First-principles data

* TiBrCl [P4/nmm, no. 129]: SevenNet-l3i5 (machine-learned potential) lowest optical phonon at the zone centre (negative if imaginary) -90.27 cm⁻¹
* WAlN$_{2}$ [P3m1, no. 156]: SevenNet-0 (machine-learned potential) lowest optical phonon at the zone centre (negative if imaginary) 103.0 cm⁻¹
* Na$_{3}$Ag$_{2}$Cl$_{5}$ [Immm, no. 71]: PET-OMat-S (machine-learned potential) lowest optical phonon at the zone centre (negative if imaginary) 34.93 cm⁻¹
* Ti2HfCN2 [P-3m1]: SevenNet-l3i5 (machine-learned potential) lowest optical phonon at the zone centre (negative if imaginary) 117.2 cm⁻¹
* PtNiGeSi [P2$_{1}$/m, no. 11]: PET-OMat-S (machine-learned potential) lowest optical phonon at the zone centre (negative if imaginary) 77.24 cm⁻¹
* Zn5S3Te2 [C2]: Stillinger-Weber (force field) lowest optical phonon at the zone centre (negative if imaginary) 105.0 cm⁻¹
* AgCuPdSn [Pmn2$_{1}$, no. 31]: PET-MAD-S 1.6 (machine-learned potential) lowest optical phonon at the zone centre (negative if imaginary) 49.57 cm⁻¹
* CoAl$_{6}$ [C2/m, no. 12]: EAM (force field) lowest optical phonon at the zone centre (negative if imaginary) 97.92 cm⁻¹
* Al$_{2}$NP [R3m, no. 160]: PET-OMat-S+D3(BJ) (machine-learned potential) lowest optical phonon at the zone centre (negative if imaginary) 159.3 cm⁻¹
* SnGeSb2Te5 [Cm]: DFT (PBE) lowest optical phonon at the zone centre (negative if imaginary) -62.64 cm⁻¹
* MgTiO$_{3}$ [C2/m, no. 12]: DFT (PBE) lowest optical phonon at the zone centre (negative if imaginary) 37.89 cm⁻¹, mean electronic relative permittivity 4.463, long-wavelength refractive index (mean over directions) 2.113; vs expt.: MgTiO3 (geikielite (hexagonal), R-3): refractive index 2.19 (mean index)
* BiSbSTe$_{2}$ [Pm, no. 6]: DFT-LDA lowest optical phonon at the zone centre (negative if imaginary) 36.97 cm⁻¹
* Ga$_{5}$PAs$_{4}$ [R3m, no. 160]: DFT (PBE) lowest optical phonon at the zone centre (negative if imaginary) 43.50 cm⁻¹
* CoCu$_{3}$Sn$_{4}$ [P-3m1, no. 164]: SevenNet-l3i5 (machine-learned potential) lowest optical phonon at the zone centre (negative if imaginary) 58.65 cm⁻¹
* TiMoCo2Si2 [Pmc21]: DFT (PBEsol) lowest optical phonon at the zone centre (negative if imaginary) 151.1 cm⁻¹
* Ca2MgPtPd [Imm2]: SevenNet-l3i5 (machine-learned potential) lowest optical phonon at the zone centre (negative if imaginary) 72.97 cm⁻¹
* Co$_{2}$Cu$_{3}$ [Immm, no. 71]: EAM (force field) lowest optical phonon at the zone centre (negative if imaginary) 94.94 cm⁻¹
* KAg2SbTe4 [I-42m]: DFT (PBEsol) lowest optical phonon at the zone centre (negative if imaginary) -31.30 cm⁻¹
* CoNiB2 [Amm2]: DFT (PBE) lowest optical phonon at the zone centre (negative if imaginary) 230.7 cm⁻¹
* CoCu [P6$_{3}$/mmc, no. 194]: PET-OMat-S (machine-learned potential) lowest optical phonon at the zone centre (negative if imaginary) 85.66 cm⁻¹
* TiAlO₃ [No. 161]: DFT (PBEsol) lowest optical phonon at the zone centre (negative if imaginary) 204.8 cm⁻¹
* MgCdZnO$_{3}$ [P3m1, no. 156]: MACE-MPA-0 (machine-learned potential) lowest optical phonon at the zone centre (negative if imaginary) 58.91 cm⁻¹
* GeSSe [P3m1, no. 156]: DFT-LDA lowest optical phonon at the zone centre (negative if imaginary) 137.7 cm⁻¹
* WMoN$_{2}$ [P3m1, no. 156]: DFT (PBEsol) lowest optical phonon at the zone centre (negative if imaginary) 92.36 cm⁻¹